First-principles data

clean Si(001)-2×1, reaction NH3(g) → NH2* + H* (dissociative adsorption) at the two atoms of one dimer (bare Si and bare Si), 2.36 nm² cell / r2SCAN+rVV10 / length of the new N-Si bond in the product: 1.72 Å / length of the new H-Si bond in the product: 1.49 Å